First-principles data

InNaSe$_{2}$(11$\bar{2}$0) surface (space group R$\bar{3}$m, no. 166), d$_{slab}$ = 6.0 Å | PBE0@PBE | calculated E$_{g}$ 2.54 eV
Mo3ZrS6Te2 (space group Imm2) | rVV10 | ΔH$_{f}$ -0.85 eV atom⁻¹
AlCu$_{3}$Te$_{4}$ (space group I$\bar{4}$2m, no. 121), neutral aluminum vacancy, 32-atom supercell, elemental reference states | HSE06 (remark: doubtful: it includes the strain energy of another functional's geometry) | defect formation enthalpy ΔH$_{f}$ 3.43 eV
AgPt$_{5}$Mg$_{6}$(001) surface (space group P2/m, no. 10), d$_{slab}$ = 20.5 Å | r²SCAN | electron work function 4.26 eV
GeSi$_{4}$C$_{2}$ (space group Cm, no. 8), arsenic at the silicon position (site 5 of 8), 1 out of 24 | BEEF-vdW | D(E) averaged from about 0.4 eV below to about 0.4 eV above E$_{F}$ 0.191 states/eV per atom
Pt$_{5}$P$_{2}$(001) surface (space group C2/c, no. 15), d$_{slab}$ = 7.3 Å | HSE06 | calculated E$_{g}$ 0.00 eV
Sc6Ga2N (space group Fm-3m), Al substituting for Ga, 1 in 8 | PBEsol | D(E) averaged from about 0.4 eV below to about 0.4 eV above E$_{F}$ 0.831 states/eV per atom
Mg2Ga2AlVS6Se2 (space group Cm) | r²SCAN | largest atomic spin magnetic moment 1.849 μB | median energy of optical excitations 6.181 eV | E$_{mix}$ (ref. MgGaAlS$_{3}$Se and MgGaVS$_{3}$Se, both Cm) -0.846 meV atom⁻¹
PtSTe (space group C2/m, no. 12), neutral platinum-on-sulfur antisite defect, 36-site supercell | r2SCAN+D3(BJ) | D(E) averaged from about 0.4 eV below to about 0.4 eV above E$_{F}$ 0.211 states/eV per atom
Zr2ZnN (space group Cmcm) | r²SCAN | unit cell dimension a 3.285 angstrom | b lattice parameter 17.11 angstrom | c-axis lattice parameter 4.441 angstrom | mass per unit volume 6.965 g cm⁻³ | mean nearest-neighbour distance 2.331 angstrom | shortest interatomic distance d$_{min}$ 2.231 angstrom
Au3Ag7Sn (space group P3m1), neutral O interstitial, 33-atom cell, from the pure elements | HSE06 (remark: doubtful: it includes the strain energy of another functional's geometry) | defect formation enthalpy ΔH$_{f}$ -0.13 eV
IrBa (space group P6$_{3}$/mmc, no. 194), neutral iridium vacancy (site 2 of 2), 32-site supercell | r²SCAN | D(E) averaged from about 0.4 eV below to about 0.4 eV above E$_{F}$ 1.102 states/eV per atom
Sn$_{2}$Mg$_{2}$GeO$_{8}$(100) surface (space group C2/m, no. 12), d$_{slab}$ = 5.0 Å | r2SCAN+rVV10 | ionization potential (IP) 7.41 eV
La₂Cs₂SeSTe₂ (space group Pm) | SG4 | atomic volume 37.1 Å3/atom
K2HgGeSe4 (space group I-42m), (100) surface, 11.9 Å film | HSE06 | mean nearest-neighbour distance 2.657 angstrom | film thickness t from the outermost nuclear positions 10.78 angstrom | shortest interatomic distance d$_{min}$ 2.376 angstrom
WSi$_{2}$C$_{3}$(100) surface (space group I$\bar{4}$m2, no. 119), d$_{slab}$ = 7.8 Å | PET-OMat-S (machine-learned potential) | surface energy 1.89 J m⁻²
Pd$_{2}$Pt$_{5}$Y (space group Pbam, no. 55), gold at the palladium position, 1 out of 8 | HISS | D(E) averaged from about 0.4 eV below to about 0.4 eV above E$_{F}$ 0.541 states/eV per atom
FeBe$_{4}$Si (space group F$\bar{4}$3m, no. 216) | PET-OMat-S (machine-learned potential) | ΔH$_{f}$ -0.25 eV atom⁻¹
Ga$_{4}$CuY$_{5}$(110) surface (space group P4/mmm, no. 123), d$_{slab}$ = 7.4 Å | HISS | D(E) averaged from about 0.2 eV below to about 0.2 eV above E$_{F}$ 0.642 states/eV per atom
Pd$_{2}$La$_{2}$Te (space group P4/mbm, no. 127) | MACE-MPA-0 (machine-learned potential) | VRH shear modulus G 16.07 GPa | polycrystalline Young's modulus (Hill) 44.08 GPa | c$_{11}$ 75.98 GPa | c$_{12}$ 50.53 GPa | c$_{13}$ 40.64 GPa | c$_{33}$ 100.2 GPa
InZn$_{2}$Sc$_{3}$ (space group P4/mmm, no. 123), tungsten at the scandium position (8-fold site), 1 out of 12 | HSE06 | ΔE$_{sub}$ 2.56 eV
Pd2Ni2AsP (space group P4mm) | r²SCAN | atomic volume 13.5 Å3/atom
ZrHfCS (space group R3m, no. 160), neutral hafnium vacancy, 28-atom supercell, elemental reference states | r2SCAN+SOC (remark: doubtful: it includes the strain energy of another functional's geometry) | defect formation enthalpy ΔH$_{f}$ 4.96 eV
CuPbSrO$_{3}$ (space group C2/c, no. 15) | PBEsol | D(E) averaged from about 0.4 eV below to about 0.4 eV above E$_{F}$ 0.153 states/eV per atom | maximum zone-centre vibrational frequency of the computational cell 506.9 1/cm